1. Ti4V2C3N3 (space group #156), neutral C_N (site 3 of 3), cell size N_atoms = 48: r²SCAN average outward movement of the atoms coordinating the defect site -0.028 Å, maximum atomic displacement in the host lattice 0.051 Å
2. BaBi2F12 (barium bismuth fluoride) (space group #2), two-dimensional crystal, 2 layers thick: rVV10 E_vac − E_CBM 8.19 eV
3. Cu3Al4 intermetallic (space group #160): LDA DOS within ~0.2 eV of EF 0.334 states/eV per atom
4. L11 PtCu (space group R-3m), Sn substituting for Pt, 25% Sn: r²SCAN+SOC DOS within ~0.4 eV of EF 0.314 states/eV per atom
5. CuAu-ordered copper aluminium disulphide, Co_Cu, substituted fraction x = 1/16: r²SCAN calculated widest band gap in the vicinity of the Fermi level 0.780 eV, calculated occupied-unoccupied gap 0.780 eV; vs expt.: undoped CuAlS2 (chalcopyrite, I-42d): band gap 3.46 eV
6. L12 TiCo3 (space group Pm-3m), Ge substituting for Ti, 25% Ge: WC DOS within ~0.4 eV of EF 1.350 states/eV per atom, spin polarization near EF -43.34 %, total spin moment per cell 9.937 μ_B, maximum site-projected spin moment 0.953 μ_B
7. LN-type zinc tin trioxide, Cu_Sn, substituted fraction x = 1/8: LDA+U (remark: doubtful: the moment doesn't fit the electron count, so bands are partly filled on this k-mesh) total spin moment per cell 1.157 μ_B, maximum site-projected spin moment 0.762 μ_B
8. LaCu2GaSn intermetallic (space group #129), neutral Ga_Sn, cell size N_atoms = 30: r²SCAN average outward movement of the atoms coordinating the defect site -0.200 Å, maximum atomic displacement in the host lattice 0.258 Å
9. Fe6CoSi (iron cobalt silicide) (space group #123), neutral v_Co, 32-site supercell, all Δμ = 0 relative to the elemental phases: MACE-MPA-0 (machine-learned potential) E_f 2.10 eV
10. IrRh6Pd intermetallic (space group #123), Cu_Pd, substituted fraction x = 1/4: vdW-DF3-opt1 DOS within ~0.4 eV of EF 1.308 states/eV per atom
11. Cu2TeBr6 (space group R-3), sheet, 1 layer: TM (remark: doubtful: it includes the strain energy of another functional's geometry) E_f -0.38 eV per atom
12. CdO (cadmium monoxide) (space group #87), (100)-oriented surface, film thickness 9.0 Å: HSE06 mean nearest-neighbour distance 2.221 Å, extent of the slab's atomic coordinates along the surface normal 4.707 Å, shortest interatomic distance 2.215 Å